Crystal & System & Theory & Remark & q$_{Bader}$ of the reacting Ru atom at the transition state [e] & q$_{Bader}$ of the reacting C atom at the transition state [e] & q$_{Bader}$ of the reacting H atom at the transition state [e] \\
\hline
bare Ru(0001) & reaction HfCp(NMe2)3 → C11H22HfN3* + H* (by C-H scission; HfCp(NMe2)3 = (cyclopentadienyl)tris(dimethylamido)hafnium) at a full inhibitor layer of methanethiol (bound by MeSH → CH3S* + ½ H2; 6.3 per nm²), 1.57 nm² cell & r²SCAN+rVV10 & an unconfirmed saddle; the inhibitors move aside, over an unknown barrier & 0.06 & 0.45 & -0.18 \\